First-principles data

hydroxylated α-Al2O3(0001) surface with 15.3 bridging OH groups per nm², band of the O-H stretch of weakly hydrogen-bonded OH bonded to two Al and Mo (one mode per cell) at the reacting site before the step O-H* + (O)2MoF4* → (O)3MoF3* + HF (earlier: MoF6 binds at O-H and loses F as HF, then the grafted group loses F as HF to another O-H), 1.4 nm² cell / PBEsol (remark: not checked against measurements; rough, from few k-points) / infrared intensity (per cell, summed over both in-plane directions) 440 km/mol
amorphous Si3N4 with 4.3 F and 4.3 NH per nm², band of the N-H stretch of NH bonded to two Si (2 modes per cell), 1.2 nm² cell / r2SCAN+rVV10 (remark: not checked against measurements; one small patch, and a learned potential made the glass) / infrared intensity (per cell, field normal to the surface) 34 km/mol
pristine Ru(0001), band of the twist of CH2 bonded to C and three Ru (mixed with the rock of CH3 bonded to C; one mode per cell) at the reacting site before the step Et* → CH2=CH2* + H* (earlier: Et is adsorbed alone), 1.0 nm² cell / r2SCAN+rVV10 (remark: not checked against measurements) / infrared intensity (per cell, field normal to the surface) 0.0 km/mol
α-cristobalite SiO2(101) surface with 4.9 single silanol groups per nm², band of the O-H stretch of hydrogen-bonded OH bonded to Si (the lower in wavenumber of 2 such; one mode per cell) at the reacting site after the step O-H* + SiMe3(NEt2) → O-SiMe2(NEt2)* + CH4, 1.6 nm² cell / r2SCAN+rVV10 (remark: not checked against measurements; the product may have lower forms) / infrared intensity (per cell, field normal to the surface) 1100 km/mol
otherwise H-terminated Si(001)-2×1, band of the rock of SiH2 bonded to Cl and Si (mixed with the motion of the slab's own bonds; one mode per cell) at the reacting site after the step SiH2Cl2(g) → SiH2Cl* + Cl* (at the two atoms of one dimer (bare Si and bare Si)), 2.4 nm² cell / rev-vdW-DF2 (remark: not checked against measurements; the product may have lower forms) / infrared intensity (per cell, field normal to the surface) 0.8 km/mol
HfO2(001) (monoclinic, hydroxylated, 7.6 bridging OH/nm²), band of the bend of OH bonded to two Hf (the 3rd highest in wavenumber of 3 such; 4 modes per cell), 1.1 nm² cell / r2SCAN+rVV10 (remark: not checked against measurements; less sure, as it couples to atoms that were held) / infrared intensity (per cell, field normal to the surface) 82 km/mol
amorphous InGaZnO4 with 6.9 OH/nm², band of the antisymmetric Si-C stretch of CH3 bonded to Si (mixed with the rock of CH3 bonded to Si; 2 modes per cell) at the reacting site after the step O-H* + SiMe3(NMe2) → O-SiMe3* + HNMe2, 1.2 nm² cell / PBEsol (remark: not checked against measurements; one small patch, and a learned potential made the glass; the product may have lower forms; rough, from few k-points) / infrared intensity (per cell, summed over both in-plane directions) 1.4 km/mol